Zr3Au4Zn2 in C2/m
functional: DFT (r2SCAN)
number of electrons in occupied 4d states per Zr atom: 3.3
EF-referenced center of mass of the occupied Zr 4d partial DOS: -2.26 eV
number of electrons in occupied 5d states per Au atom: 9.6
EF-referenced center of mass of the occupied Au 5d partial DOS: -5.22 eV
number of electrons in occupied 3d states per Zn atom: 9.9
EF-referenced center of mass of the occupied Zn 3d partial DOS: -7.61 eV

monoclinic AgTlSbBr5 in C2/c
functional: r²SCAN+rVV10
number of electrons in occupied 6s states per Tl atom: 2.0
Tl 6s-band center vs. VBM (occupied states): -3.83 eV
number of electrons in occupied 6p states per Tl atom: 0.8
number of electrons in occupied 4d states per Ag atom: 9.9
Ag 4d-band center vs. VBM (occupied states): -2.34 eV
number of electrons in occupied 5s states per Sb atom: 2.0

orthorhombic Ga2InCl7 in Pna21
functional: r²SCAN+rVV10
number of electrons in occupied 5s states per In atom: 2.0
In 5s-band center vs. VBM (occupied states): -1.55 eV
number of electrons in occupied 5p states per In atom: 0.7
number of electrons in occupied 4s states per Ga atom: 0.9
Ga 4s-band center vs. VBM (occupied states): -8.61 eV
number of electrons in occupied 4p states per Ga atom: 1.5

cubic Fe5Si3 in Im-3m
functional: DFT (r2SCAN)
number of electrons in occupied 3d states per Fe atom: 7.1
EF-referenced center of mass of the occupied Fe 3d partial DOS: -2.46 eV
number of electrons in occupied 3p states per Si atom: 2.9
EF-referenced center of mass of the occupied Si 3p partial DOS: -5.46 eV

monoclinic PuPdLi4O6 in C2
functional: r²SCAN+U
number of electrons in occupied 2p states per O atom: 4.9
O 2p-band center vs. VBM (occupied states): -3.17 eV

cubic PdRhMgSc in F-43m
functional: DFT (r2SCAN)
number of electrons in occupied 3d states per Sc atom: 1.8
EF-referenced center of mass of the occupied Sc 3d partial DOS: -2.77 eV
number of electrons in occupied 4d states per Rh atom: 8.7
EF-referenced center of mass of the occupied Rh 4d partial DOS: -2.58 eV
number of electrons in occupied 4d states per Pd atom: 9.4
EF-referenced center of mass of the occupied Pd 4d partial DOS: -3.84 eV

TbCo2Ge2 in I4/mmm
functional: DFT (r2SCAN)
number of electrons in occupied 4p states per Ge atom: 3.1
EF-referenced center of mass of the occupied Ge 4p partial DOS: -3.58 eV

tetragonal AuPd5Sb in P4/mmm
functional: DFT (r2SCAN)
number of electrons in occupied 4d states per Pd atom: 9.4
EF-referenced center of mass of the occupied Pd 4d partial DOS: -2.57 eV
number of electrons in occupied 5d states per Au atom: 9.7
EF-referenced center of mass of the occupied Au 5d partial DOS: -3.96 eV
number of electrons in occupied 5s states per Sb atom: 1.5
EF-referenced center of mass of the occupied Sb 5s partial DOS: -10.33 eV

monoclinic Pt5Pd5Mo2 in C2/m
functional: DFT (r2SCAN)
number of electrons in occupied 4d states per Mo atom: 5.0
EF-referenced center of mass of the occupied Mo 4d partial DOS: -3.46 eV
number of electrons in occupied 4d states per Pd atom: 9.2
EF-referenced center of mass of the occupied Pd 4d partial DOS: -3.19 eV
number of electrons in occupied 5d states per Pt atom: 8.9
EF-referenced center of mass of the occupied Pt 5d partial DOS: -3.78 eV

orthorhombic WVTa14 in Cmmm
functional: DFT (r2SCAN)
number of electrons in occupied 5d states per Ta atom: 4.0
EF-referenced center of mass of the occupied Ta 5d partial DOS: -1.79 eV
number of electrons in occupied 3d states per V atom: 3.8
EF-referenced center of mass of the occupied V 3d partial DOS: -1.46 eV
number of electrons in occupied 5d states per W atom: 5.1
EF-referenced center of mass of the occupied W 5d partial DOS: -1.96 eV

trigonal KRb2At3 in P-3m1
functional: r²SCAN+rVV10
number of electrons in occupied 4p states per Rb atom: 6.0
Rb 4p-band center vs. VBM (occupied states): -9.83 eV
number of electrons in occupied 3p states per K atom: 6.0
K 3p-band center vs. VBM (occupied states): -12.61 eV
number of electrons in occupied 6p states per At atom: 5.7
At 6p-band center vs. VBM (occupied states): -0.55 eV

monoclinic C14H18CuIN4S2 in C2/c
functional: r²SCAN+rVV10
number of electrons in occupied 2p states per N atom: 3.5
N 2p-band center vs. VBM (occupied states): -5.20 eV
number of electrons in occupied 1s states per H atom: 0.6
H 1s-band center vs. VBM (occupied states): -6.08 eV
number of electrons in occupied 3d states per Cu atom: 9.7
Cu 3d-band center vs. VBM (occupied states): -0.91 eV

tetragonal Co2CsAs2 in I4/mmm
functional: DFT (r2SCAN)
number of electrons in occupied 4p states per As atom: 3.8
EF-referenced center of mass of the occupied As 4p partial DOS: -3.89 eV

tetragonal RhNi9V2 in P4/mmm
functional: DFT (r2SCAN)
number of electrons in occupied 3d states per V atom: 3.9
EF-referenced center of mass of the occupied V 3d partial DOS: -2.91 eV
number of electrons in occupied 3d states per Ni atom: 8.8
EF-referenced center of mass of the occupied Ni 3d partial DOS: -2.33 eV
number of electrons in occupied 4d states per Rh atom: 8.5
EF-referenced center of mass of the occupied Rh 4d partial DOS: -2.59 eV

tetragonal Sn3Au4PdSr2 in P-4m2
functional: DFT (r2SCAN)
number of electrons in occupied 4d states per Pd atom: 9.5
EF-referenced center of mass of the occupied Pd 4d partial DOS: -2.10 eV
number of electrons in occupied 5d states per Au atom: 9.7
EF-referenced center of mass of the occupied Au 5d partial DOS: -4.88 eV
number of electrons in occupied 5s states per Sn atom: 1.6
EF-referenced center of mass of the occupied Sn 5s partial DOS: -7.54 eV

Zr2Ni3As3 in Pnma
functional: DFT (r2SCAN)
number of electrons in occupied 4p states per As atom: 3.8
EF-referenced center of mass of the occupied As 4p partial DOS: -4.61 eV

orthorhombic Sn2GaPd3 in Cmcm
functional: DFT (r2SCAN)
number of electrons in occupied 5s states per Sn atom: 1.5
EF-referenced center of mass of the occupied Sn 5s partial DOS: -7.34 eV
number of electrons in occupied 5p states per Sn atom: 2.4
EF-referenced center of mass of the occupied Sn 5p partial DOS: -3.20 eV

hexagonal Ga6Mg5 in P63/mcm
functional: DFT (r2SCAN)
number of electrons in occupied 4s states per Ga atom: 1.4
EF-referenced center of mass of the occupied Ga 4s partial DOS: -5.99 eV
number of electrons in occupied 4p states per Ga atom: 2.7
EF-referenced center of mass of the occupied Ga 4p partial DOS: -3.21 eV

cubic AlRhCoHf in F-43m
functional: DFT (r2SCAN)
number of electrons in occupied 5d states per Hf atom: 3.1
EF-referenced center of mass of the occupied Hf 5d partial DOS: -3.06 eV
number of electrons in occupied 3d states per Co atom: 7.8
EF-referenced center of mass of the occupied Co 3d partial DOS: -2.21 eV
number of electrons in occupied 4d states per Rh atom: 8.3
EF-referenced center of mass of the occupied Rh 4d partial DOS: -3.32 eV

rhombohedral BiLa3K4O8 in R-3m
functional: DFT (r2SCAN)
number of electrons in occupied 3p states per K atom: 5.9
K 3p-band center vs. VBM (occupied states): -12.96 eV
number of electrons in occupied 5d states per La atom: 1.2
La 5d-band center vs. VBM (occupied states): -2.10 eV
number of electrons in occupied 4f states per La atom: 0.2
La 4f-band center vs. VBM (occupied states): -1.25 eV

RbCe2SbS8 in Cm
functional: r²SCAN+rVV10
number of electrons in occupied 4p states per Rb atom: 6.0
Rb 4p-band center vs. VBM (occupied states): -9.64 eV
number of electrons in occupied 5d states per Ce atom: 2.2
number of electrons in occupied 4f states per Ce atom: 1.0
Ce 4f-band center vs. VBM (occupied states): -0.74 eV
number of electrons in occupied 5s states per Sb atom: 1.8

orthorhombic AlZnTi in Imma
functional: DFT (r2SCAN)
number of electrons in occupied 3d states per Ti atom: 3.0
EF-referenced center of mass of the occupied Ti 3d partial DOS: -1.27 eV
number of electrons in occupied 3d states per Zn atom: 9.9
EF-referenced center of mass of the occupied Zn 3d partial DOS: -7.78 eV
number of electrons in occupied 3p states per Al atom: 3.0
EF-referenced center of mass of the occupied Al 3p partial DOS: -3.56 eV

hexagonal SnGa4In in P6/mmm
functional: DFT (r2SCAN)
number of electrons in occupied 5s states per In atom: 1.4
EF-referenced center of mass of the occupied In 5s partial DOS: -3.99 eV
number of electrons in occupied 5p states per In atom: 1.3
EF-referenced center of mass of the occupied In 5p partial DOS: -3.81 eV
number of electrons in occupied 4s states per Ga atom: 1.1
EF-referenced center of mass of the occupied Ga 4s partial DOS: -6.33 eV

C7H6Cl3NO3 in P212121
functional: r²SCAN+rVV10
number of electrons in occupied 2p states per N atom: 3.4
N 2p-band center vs. VBM (occupied states): -4.50 eV
number of electrons in occupied 3p states per Cl atom: 5.0
Cl 3p-band center vs. VBM (occupied states): -2.79 eV